DFT results

Ir (Fm-3m, cubic), freestanding [111]-oriented nanowire, 0.92 nm in diameter,, 31 atoms per unit cell by RPBE on rescaled r²SCAN geometries (remark: a lower magnetic state may have been missed; functionals differ widely on its moments) => highest atom-resolved magnetic moment 0.51 μ_B, lowest signed atom-resolved magnetic moment (positive along the largest moment) -0.07 μ_B, signed sum of atomic magnetic moments in the 31-atom cell 6.95 μ_B
the gas-phase dissociative ionization e⁻ + GaCl2(OCH2CF3) → GaCl(OCH2CF3)⁺ (rearranged) + Cl + 2 e⁻ by ωB97M-V//ωB97X-D3(BJ) (remark: not checked against measurements) => 0 K thermochemical limit for the reaction 11.77 eV
MoF<sub>6</sub> + SiH<sub>3</sub>N(CH<sub>3</sub>)<sub>2</sub> → Mo(N(CH<sub>3</sub>)<sub>2</sub>)F<sub>5</sub> + SiH<sub>3</sub>F (ligand exchange, gas phase) by ωB97M-V//ωB97X-D3(BJ) => κ<sub>Eckart</sub> (highest TS, 100 °C) 1, κ<sub>Eckart</sub> (highest TS, 200 °C) 1, κ<sub>Eckart</sub> (highest TS, 300 °C) 1, κ<sub>Eckart</sub> (highest TS, 400 °C) 1
reaction Ru(dmbd)(CO)* → Ru(CO)* + dmbd* on Ru(10-11), dmbd: 2,3-dimethylbutadiene by harmonic transition-state theory on optB88-vdW//rev-vdW-DF2 (remark: the same calculation in rev-vdW-DF2 missed its lab check on barriers; close to its periodic image, so may depend on the cell's size; a much lower path may exist; no saddle, and the path may rise further) => log10 k<sub>f</sub>(200 °C) in s⁻¹ 2.9, log10 k<sub>f</sub>(300 °C) in s⁻¹ 4.7, log10 k<sub>f</sub>(400 °C) in s⁻¹ 5.9, log10 k<sub>b</sub> (s⁻¹ per site, unit coverages) at 300 °C 3.8
the gas-phase reaction BMe2(NHtBu) → BMe2 + NHtBu by a collision-limit estimate on ωB97M-V//PBE0-D3(BJ) (remark: not checked against measurements) => log₁₀ of the upper-bound high-pressure-limit rate coefficient in s⁻¹ at 200 °C -39.4, log₁₀ of the upper-bound high-pressure-limit rate coefficient in s⁻¹ at 300 °C -29.0, log₁₀ of the upper-bound high-pressure-limit rate coefficient in s⁻¹ at 400 °C -21.6
clean (001)-oriented C54 TiSi<sub>2</sub> surface, surface Ti atom (bonded to H and 8 Si; level with the adsorbate-free surface's top heavy atom) beside reacted GeH4 (split into GeH3 (on Si and Ti) and H (on Si and Ti)), adsorbed at an areal density of 0.64/nm² by PBEsol ΔSCF on r²SCAN+rVV10 geometries (remark: its lab check passed, but had no case like this; the thin slab distorts; the surface is metastable, as it has a lower form; its calibration, in a metal, may not carry over; other products may be lower) => binding energy E<sub>b</sub> of the titanium 2p3/2 level with respect to the Fermi energy after calibration to one experimental line 453.85 eV
the gas-phase dissociative electron attachment e⁻ + FeO(OH)2 → Fe(OH)2⁻ + O by CCSD(T)//ωB97X-D3(BJ) (remark: not checked against measurements; some of this molecule's thresholds have a large triples correction; spin-contaminated) => 0 K thermochemical limit for the reaction 2.01 eV
initially bare Si(100), with buckled dimers (p(2×2)), then modified (added H: 3.4 per nm²), recoil ejection of SiH from the surface, kick along the outward normal to the group SiH as a whole, which has 3 Si-Si bonds to the surface and whose Si lies 1.39 Å below the highest atom, 1.18 nm² cell at 0 K by r²SCAN molecular dynamics (remark: this method missed its lab check on differences between elements' cohesive energies) => recoil energy at the ejection threshold 9.47 eV, ratio of threshold recoil energy to frozen-atom removal energy 1.36
gas-phase dissociative ionization e⁻ + Hf(MeCp) → Hf⁺ + MeCp + 2 e⁻ by PBE0-D3(BJ)//ωB97X-D3(BJ) (remark: not checked against measurements; an atom's spin-orbit lowering may be too small) => 0 K thermochemical limit for the reaction 10.79 eV
subsurface N_i beneath Al/Ir-terminated IrAl(110), most stable subsurface site at depths of 2.15 to 4.3 Å, 2.0 N per nm² by rev-vdW-DF2 (remark: a whole plane shifted sideways, so it may depend on the slab's size) => lowest of the three vibrational frequencies of N (host atoms fixed) 414 1/cm, median of the three nitrogen vibration frequencies in the rigid-lattice approximation 482 1/cm, wavenumber ν̃ of the highest of three localised nitrogen vibrations in a static lattice 786 1/cm
a-InGaZnO<sub>4</sub> model prepared by cooling at 3 K/ps, O atom (neighbours Ga at 1.85 Å (which has 3 O), Ga at 1.89 Å (5 O), Zn at 1.94 Å (5 O); 3.2 Å from the defect) at an O vacancy holding one H (charge 0; as H on metal; the missing O was bonded to 1 In, 1 Ga and 2 Zn; nearest metals Ga at 1.8 Å, Zn at 2.1 Å, In at 2.4 Å, Zn at 2.5 Å and Ga at 3.5 Å) by HSE06 on r²SCAN geometries (remark: not checked against measurements; a learned potential made the glass; it may ionize in a larger cell; this form is never the stable one in HSE06) => ¹⁷O isotropic hyperfine coupling constant -54.4 MHz, ¹⁷O hyperfine principal value (smallest in magnitude) -42.6 MHz, principal ¹⁷O HFCC (middle in magnitude) -43.1 MHz, principal value of A(¹⁷O) with the largest magnitude -77.5 MHz
isolated Al atom on substrate-free 1H-WS<sub>2</sub> single layer with two side-by-side through-thickness S divacancies by rev-vdW-DF2 on r²SCAN+rVV10 geometries (remark: the same calculation in r2SCAN+rVV10 missed its lab check) => E<sub>sheet</sub> + E<sub>free</sub> atom − E<sub>sheet</sub>+atom at the most stable site 2.58 eV, transition-state energy for penetration relative to the free atom -1.21 eV, relative energy of the deepest site (zero: adatom on pristine sheet) -1.53 eV, transition-state energy for passing through the sheet, relative to an adatom on the pristine sheet -0.17 eV
amorphous In-Zn oxide (In:Zn = 2:1), In atom (bonded to 5 O; to 6 O without the defect; 2.66 Å from the defect) at an O vacancy (charge +2; the missing O was bonded to 1 In and 3 Zn; nearest metals Zn at 2.0 Å, Zn at 2.0 Å, Zn at 2.3 Å, In at 2.7 Å and In at 3.3 Å) by HSE06 on r²SCAN geometries (remark: such values missed their lab check, which had only other elements; a learned potential made the glass) => ¹¹⁵In quadrupole coupling C_Q (eQV_zz/h) -252 MHz
polar orthorhombic (Pca21) Hf0.5Zr0.5O2, clamped to the polar phase's (001) plane at 0% biaxial strain, in its own lowest orientation, one quasi-random Hf16Zr16O64 cell by HSE06 on r²SCAN+rVV10 geometries (remark: not checked against measurements) => calculated energy band gap 5.72 eV
t-HfO<sub>2</sub>, S<sub>O</sub> center by DFT-HSE06 (remark: this charge state isn't settled) => d<sub>min</sub>(S–O), q = +4 1.58 Å, off-center displacement of S (charge state +4) 1.20 Å, d<sub>min</sub>(S–O), q = +2 1.66 Å, off-center displacement of S (charge state +2) 0.13 Å, d<sub>min</sub>(S–Hf), q = 0 2.40 Å, off-center displacement of S (charge state 0) 0.27 Å
amorphous In-Ga-Zn oxide (In:Ga:Zn = 2:1:3), O atom (bonded to 2 In and 1 Ga at 1.85 to 2.34 Å), defect-free, quenched sample 1 by LAK on r²SCAN geometries (remark: such values missed their lab check; a learned potential made the glass) => ¹⁷O C_Q -4.90 MHz